1. Cs2Sr2PAs (P4mm), neutral Sr vacancy, 24-atom cell: vdW-DF2 total spin moment per cell 1.992 Bohr magnetons, largest local magnetic moment (spin contribution) 0.154 Bohr magnetons
2. Rh3Ga (I4/mmm), (100)-oriented surface, d_slab = 5.7 Å: r2SCAN density of states within about 0.2 eV of the Fermi energy 1.108 states/eV per atom
3. In3SeF7, Br replacing F (site 1 of 3) in a sheet, 1 out of 21: r²SCAN+rVV10 (remark: doubtful) EA 4.16 eV
4. Sc5BiTe4 (Immm), (010)-oriented surface, d_slab = 5.8 Å: HSE06 calculated bandgap 0.00 eV
5. TlNbOF4 (C2), (100)-oriented surface, d_slab = 13.9 Å: HSE06 calculated minimum direct band gap 5.104 eV
6. skippenite (Bi2Se2Te) (R-3m), Cl substituting for Te, 1 in 7: r²SCAN+D3(BJ) a-axis lattice constant 4.243 Å, c 29.79 Å, average of the 6 shortest interatomic distances from the doping site 3.245 Å, per-atom volume change ΔV/V0 -0.206 %
7. LaTi2Ga4 (I4/mmm), (100)-oriented surface, d_slab = 6.8 Å: HISS (remark: doubtful: it includes the strain energy of another functional's geometry) surface energy 1.50 J m⁻²
8. Ti2CrAg (P4/mmm), (110)-oriented surface, d_slab = 4.3 Å: r2SCAN surface energy 1.93 J m⁻²
9. K3MoO3F3 (R3), Ta substituting for Mo, 25% Ta: r²SCAN+rVV10 total spin moment per cell 1 Bohr magnetons, largest local magnetic moment (spin contribution) 0.333 Bohr magnetons
10. ScAg2GaS4 (I-4), neutral Ag interstitial, 32-atom cell, from the pure elements: PET-MAD-S 1.6+D3(BJ) (machine-learned potential) E_form 1.04 eV
11. La4Zn4Si3Ge (C2): r2SCAN volume per atom 22.5 Å³ per atom
12. HfTiW2As4 (Cm): r2SCAN theoretical density 10.67 g/cc, mean distance to the closest neighbouring atom 2.543 Å, a-axis lattice constant 12.44 Å, lattice parameter b 6.919 Å, c 8.969 Å, conventional-cell β 133.9 °
13. PaCl4 (I4_1/amd), (110)-oriented surface, d_slab = 8.8 Å: HSE06 net magnetic moment μ 0.20 μB/atom
14. Co2AgSn4 (R-3m), (0001)-oriented surface, d_slab = 9.0 Å: HSE06 (remark: doubtful) density of states within about 0.2 eV of the Fermi energy 0.426 states/eV per atom
15. BaZn2AlSn (I4mm): PET-MAD-S 1.6 (machine-learned potential) volume per atom 24.0 Å³ per atom
16. SrCuTiH6 (F-43m), neutral Cu-site vacancy, relative to the pure elements, supercell of 36 atoms: BLYP (remark: doubtful: it includes the strain energy of another functional's geometry) E_form 0.23 eV